| compound | space group | system | theory | remark | vacuum work function [eV] |
|---|---|---|---|---|---|
| Ca2Au2Al(100) slab | C2/c | 9.8 Å thick layer | PBEsol | doubtful | 2.9 |
| MnGeTe3 | R-3 | freestanding sheet, layer count 2 | mBEEF | - | 5.3 |
| Ba2IrNiZn6(11-20) slab | R-3m | 13.2 Å thick layer | vdW-DF3-opt1 | - | 3.4 |
| La2AgAs(110) slab | Cmcm | 8.0 Å thick layer | PBEsol | - | 2.8 |
| HfTiMoNi | P4mm | (110) surface, 4.5 Å film | PBEsol | - | 4.3 |
| MoCu(110) slab | P4/mmm | 3.6 Å thick layer | r2SCAN | - | 4.3 |
| HfPdSi(001) slab | Pnma | 11.3 Å thick layer | PBEsol | - | 4.0 |
| Zr2CuGe4(001) slab | Cmcm | 7.5 Å thick layer | r2SCAN | - | 4.3 |